Calculated properties

[r2SCAN + Boltzmann transport with a constant mean free path] ZrRhGe (Pnma), r2SCAN structure, axes b < a < c (remark: this method missed its lab check; the bands' parts of the mean Hall coefficient nearly cancel, so unequal scattering could change even its sign): low-field Hall coefficient R0 for H ∥ a at T = 295 K = -1.24 ×10⁻¹⁰ m³/C, 295 K ordinary Hall coeff. (low field, B along b, − for electrons, + for holes) = 1.93 ×10⁻¹⁰ m³/C, low-field ordinary RH (295 K, H ∥ c) = 1.70 ×10⁻¹⁰ m³/C, ordinary Hall effect (OHE) coefficient averaged over orientations at 295 K (weak field, negative for electrons) = 0.797 ×10⁻¹⁰ m³/C
[r²SCAN] substitutional Cl on the Si sublattice at the Σ5 (310)/[001] STGB in fluorite CoSi2, one solute per 0.89 nm² of GB, occupying the most loosely packed Si site (remark: not checked against measurements): ΔE_seg from a substitutional site in bulk CoSi2 (negative = attractive) = -2.27 eV